Calculated properties

Compound & Symmetry & Case & Method & Remark & Formation energy E$_{f}$ [eV] \\
\hline
Y8SiBi3Te4 & R-3m & neutral Te vacancy (site 2 of 2), 32-atom cell, from the pure elements & MS-PBEl & doubtful: it includes the strain energy of another functional's geometry & 3.67 \\
CdHg$_{2}$Te$_{3}$ & P3m1 & neutral interstitial lithium (Li$_\text{i}$), 36-atom supercell, referenced to the pure elements & MS1 & doubtful: it includes the strain energy of another functional's geometry & -0.78 \\
Au$_{2}$Ag$_{3}$ & C2/m & neutral missing gold atom (v$_\text{Au}$), in the silver-rich limit, using a cell of 30 atoms & DFT-r2SCAN & - & 0.74 \\
ordered V$_{3}$W$_{0.5}$Mo$_{0.5}$ & P4/mmm & neutral missing vanadium atom (Va$_\text{V}$) (site 3 of 3), 32-atom supercell, referenced to the pure elements & DFT-HSE06 & doubtful: it includes the strain energy of another functional's geometry & 2.94 \\
VRuCoPt & Pmmm & neutral Pt vacancy, 32-atom cell, from the pure elements & MACE-MPA-0 (machine-learned potential) & - & 3.07 \\
ScCo$_{4}$Al$_{8}$ & I4/mmm & neutral missing aluminum atom (v$_\text{Al}$) (next to 5 Al, 4 Co and 1 Sc), 26-atom supercell, referenced to the pure elements & DFT-r2SCAN & - & 2.28 \\
Co$_{3}$NiCu$_{4}$ & Amm2 & neutral missing cobalt atom (v$_\text{Co}$) (next to 4 Co, 6 Cu and 2 Ni), 32-atom supercell, referenced to the pure elements & r2SCAN+rVV10 & doubtful: it includes the strain energy of another functional's geometry & 1.33 \\
ordered HfSn$_{0.5}$Ge$_{0.5}$O$_{4}$ & P2/m & neutral missing oxygen atom (v$_\text{O}$) (next to 1 Ge and 2 Hf), 24-atom supercell, referenced to the pure elements & DFT-HSE06 & doubtful: it includes the strain energy of another functional's geometry & 5.14 \\
shandite (Ni$_{3}$Pb$_{2}$S$_{2}$) & - & neutral missing sulfur atom (v$_\text{S}$), 28-atom supercell, referenced to the pure elements & DFT-r2SCAN & - & 2.97 \\
Nb$_{2}$WS$_{5}$Se & Cm & neutral missing niobium atom (v$_\text{Nb}$), 36-atom supercell, referenced to the pure elements & rVV10 & - & 5.66 \\
Fe$_{4}$GaGe$_{3}$ & R3 & neutral interstitial boron (B$_\text{i}$), 32-atom supercell, referenced to the pure elements & MACE-MPA-0 (machine-learned potential) & - & 1.13 \\
ordered In$_{1.5}$Al$_{0.5}$NAs & Pm & neutral arsenic-on-aluminum antisite defect (As$_\text{Al}$) (4-fold site), 32-atom supercell, referenced to the pure elements & DFT (LDA) & doubtful: it includes the strain energy of another functional's geometry & 2.17 \\
CaMg$_{4}$Ag$_{2}$ & P4$_{2}$/mnm & neutral missing calcium atom (v$_\text{Ca}$), 28-atom supercell, referenced to the pure elements & optPBE-vdW & doubtful: it includes the strain energy of another functional's geometry & 2.33 \\
VPd3Au12 & P4/mmm & neutral Pd-on-Au antisite (site 2 of 5), 32-atom cell, from the pure elements & DFT-r2SCAN & - & -0.18 \\
Th$_{7}$Te$_{12}$ & P$\bar{6}$ & neutral missing tellurium atom (v$_\text{Te}$) (site 1 of 4), in the tellurium-rich limit, using a cell of 38 atoms & DFT-PBEsol & - & 2.62 \\
CaAuAgIn & F$\bar{4}$3m & neutral silver-on-indium antisite defect (Ag$_\text{In}$), 32-atom supercell, referenced to the pure elements & DFT-PBEsol & doubtful & 0.52 \\